Computed values

r²SCAN predicts that LaRhC2 (P4_1, no. 76) has a ρλ along the worst axis of 824 ×10⁻¹⁶ Ω m².

r2SCAN+rVV10 shifted to the HSE06 gap predicts that BiScSe3 (R3m, no. 160) has a refractive index n (λ → ∞) of 3.36, an optical permittivity ε_opt of 11.3, a refractive index n (λ = 589 nm) of 4.19, a birefringence in the long-wavelength limit of 0.128, a 589 nm birefringence of 0.372 and a direct absorption edge (α = 1 μm⁻¹) of 1.75 eV.

r2SCAN+U gives BaCo2(AsO4)2 (P-1) an avg. Bader vol. (Ba) of 23.8 Å^3, an avg. Bader vol. (Co) of 10.7 Å^3, an avg. Bader vol. (As) of 7.5 Å^3 and an avg. Bader vol. (O) of 14.7 Å^3.

r²SCAN predicts that La3IrIn3Ge2 (P-62m) has a mean atoms-in-molecules (AIM) charge on La of 1.40 e, a mean atoms-in-molecules (AIM) charge on Ir of -1.61 e, a mean atoms-in-molecules (AIM) charge on In of 0.07 e and a mean atoms-in-molecules (AIM) charge on Ge of -1.39 e.